DFT results

Formula, Symmetry, System, Theory, Remark, Result
Sn2GaCr12, "I4/m, #87", -, PBEsol, -, mean density of states in a window of roughly ±0.4 eV centred on E_F 0.693 states/eV per atom; G_H 116.1 GPa; aggregate Young's modulus Y (VRH) 298.4 GPa; elastic modulus C11 380.2 GPa; elastic modulus C12 144.9 GPa; elastic modulus C13 160.7 GPa
CaHf3Pd12, P4/mmm, "Zr substituting for Hf (site 1 of 2), 1 in 6", r2SCAN, -, mean density of states in a window of roughly ±0.4 eV centred on E_F 0.239 states/eV per atom
hR24-WB3, R-3m, "P substituting for B, 1 in 24", PBEsol, -, mean density of states in a window of roughly ±0.4 eV centred on E_F 0.159 states/eV per atom
MoTiC2, "R3m, #160", "Si incorporated on the C sublattice (site 2 of 2), x_Si = 12.5%", PBEsol, -, mean density of states in a window of roughly ±0.4 eV centred on E_F 0.186 states/eV per atom
Hf3S5Te, "P3m1, #156", "Se incorporated on the Te sublattice, 1 in every 4 substituted", r²SCAN+SOC, doubtful, mean density of states in a window of roughly ±0.4 eV centred on E_F 0.158 states/eV per atom
LaYPd4Al2, P-6m2, -, OFR2, -, mean density of states in a window of roughly ±0.4 eV centred on E_F 0.550 states/eV per atom
RuLa, "P6_3/mmc, #194", -, HSE03, doubtful, mean density of states in a window of roughly ±0.4 eV centred on E_F 0.407 states/eV per atom
RuNiSi, P3m1, -, optPBE-vdW, -, mean density of states in a window of roughly ±0.4 eV centred on E_F 0.605 states/eV per atom
IrBa2O4, "I4/mmm, #139", -, GAM, -, mean density of states in a window of roughly ±0.4 eV centred on E_F 0.513 states/eV per atom
IrSr2N2, "I4/mmm, #139", "neutral Ir vacancy defect, 25-site supercell", r²SCAN+SOC, -, mean density of states in a window of roughly ±0.4 eV centred on E_F 0.430 states/eV per atom
NbIr4Al5, P4/mmm, -, HSE06, -, mean density of states in a window of roughly ±0.4 eV centred on E_F 0.184 states/eV per atom
WRh2Al, P4/mmm, -, r²SCAN+D3(BJ)-ATM, -, mean density of states in a window of roughly ±0.4 eV centred on E_F 0.345 states/eV per atom